DFT results

## Cu$_{4}$FeCr$_{3}$O$_{8}$ (space group R$\bar{3}$m)
r²SCAN+U results
ρ: 5.56 g/cm3
decomposition energy ΔE$_{d}$ (compound minus competing phases): 3 meV per atom

## Cu3Mo2O8(OH)2 (space group P-1)
r2SCAN results
ρ: 4.36 g/cm3
decomposition energy ΔE$_{d}$ (compound minus competing phases): -4 meV per atom
crystal binding energy relative to isolated atoms: 4.74 eV/atom
lab value: Cu3Mo2O8(OH)2 (lindgrenite, P21/c): density = 4.26 g/cm³ (single crystal, measured specific gravity)

## CsAgF$_{2}$ (space group P4/nmm)
r²SCAN+rVV10 results
ρ: 5.63 g/cm3
decomposition energy ΔE$_{d}$ (compound minus competing phases): 54 meV per atom
crystal binding energy relative to isolated atoms: 3.46 eV/atom

## Li$_{2}$(OH)Cl (space group Cmcm)
r²SCAN+rVV10 results
ρ: 1.94 g/cm3
decomposition energy ΔE$_{d}$ (compound minus competing phases): 7 meV per atom
crystal binding energy relative to isolated atoms: 3.79 eV/atom

## Mo$_{7}$O(P$_{2}$O$_{7}$)$_{6}$ (space group Cm)
r2SCAN results
ρ: 3.41 g/cm3
decomposition energy ΔE$_{d}$ (compound minus competing phases): 29 meV per atom
crystal binding energy relative to isolated atoms: 5.46 eV/atom
density of states at the Fermi level: 0.17 per eV per atom

## AgMn2O4 (space group Imma)
r²SCAN+U results
ρ: 5.78 g/cm3
decomposition energy ΔE$_{d}$ (compound minus competing phases): 72 meV per atom

## SrSiO3 (space group Cm)
PBE results
ρ: 3.56 g/cm3
crystal binding energy relative to isolated atoms: 6.08 eV/atom
lab value: SrSiO3 (hexagonal SrSiO3): density = 3.65 g/cm³ (single crystal)

## Rb$_{2}$AgFeCl$_{6}$ (space group I4/mmm)
r²SCAN+U+rVV10 results
ρ: 3.56 g/cm3
decomposition energy ΔE$_{d}$ (compound minus competing phases): -23 meV per atom